We ran PBEsol on TaNb₃N₄ [#47] and found that its E_f is -1.2 eV per atom.
In experiments on WN (δ, WC-type, P-6m2), the formation enthalpy is -24.5 kJ/mol, or -0.127 eV/atom (298 K). We ran revPBE on WN [#186] (remark: doubtful: it includes the strain energy of another functional's geometry) and found that its E_f is 0.0 eV per atom.
We ran PBE on Ge₂SSe [#25] and found that its E_f is -0.2 eV per atom.
We ran PBE on TaSnS₂ [#194] and found that its E_f is -0.9 eV per atom.
We ran PET-MAD-S 1.6 (machine-learned potential) on Pb5C3 [Pmm2] and found that its E_f is 1.3 eV per atom.
When GeSi₅C₆ [#156] is calculated with PET-OMAD-S (machine-learned potential), the E_f is -0.2 eV per atom.
We ran r²SCAN+rVV10 on TiNbRh₄Al₂ [#25] (remark: doubtful: it includes the strain energy of another functional's geometry) and found that its E_f is -0.7 eV per atom.
We ran LDA on CuAu-type InGaAs₂ (remark: doubtful: it includes the strain energy of another functional's geometry) and found that its E_f is -0.2 eV per atom.
When HfZrC₂ [#123] is calculated with PET-OMat-S (machine-learned potential), the E_f is -1.0 eV per atom.
When Ru₃Cu₂ [#164] is calculated with LDA (remark: doubtful: it includes the strain energy of another functional's geometry), the E_f is 0.9 eV per atom.
We ran PBEsol on NaAlGe [#216] and found that its E_f is 0.0 eV per atom.
We ran PET-OMAD-S (machine-learned potential) on Hf₄ZrN₅ [#166] and found that its E_f is -1.9 eV per atom.
We ran TPSS on PbBi₂RuO₆ [#25] (remark: doubtful: it includes the strain energy of another functional's geometry) and found that its E_f is -0.9 eV per atom.
When PbSnOBr₂ [#71] is calculated with SevenNet-0 (machine-learned potential), the E_f is -1.1 eV per atom.
We ran PBE on In₅As₃Sb₂ [#5] and found that its E_f is -0.2 eV per atom.
When BaMnGe [#129] is calculated with PBE, the E_f is -0.3 eV per atom.